Computed values

According to PBEsol on rescaled r2SCAN geometries, a free-standing 0.72 nm thick (100) film of cubic NiAl in Pm-3m (5-layer slab, Al-terminated on both sides) (remark: a slightly lower magnetic state may exist) has an electronic density of states at the Fermi energy, N(EF) of 0.630 states/(eV atom).

According to PBEsol on rescaled r2SCAN geometries, a free-standing 1.02 nm thick (100) film of Al3Sc in Pm-3m (5 atomic layers, both faces Al-terminated, with 6 F atoms/nm² adsorbed in an ordered layer on the top face) has a density of states at the Fermi energy per conductor atom of 0.528 states/(eV atom).

At the PBEsol level, randomly placed interstitial C atoms in RuAl in Pm-3m (2.8 per 100 lattice sites) shows an electronic density of states at the Fermi energy, N(EF) of 0.71 states/(eV atom).

At the r2SCAN level, a free-standing 0.87 nm diameter [100] nanowire of Au in Fm-3m (14 atoms per repeat) (remark: partly reconstructed from the ideal cut) shows an electronic density of states at the Fermi energy, N(EF) of 0.353 states/(eV atom).